MgScGaO4 (No. 160), +3% equibiaxial strain in (0001) by DFT-r2SCAN -> average electron effective mass 0.43 m₀
rock-salt ScS (Fm-3m) by DFT-r2SCAN (remark: without LO-TO splitting) -> ω_max(Γ) 315 cm^-1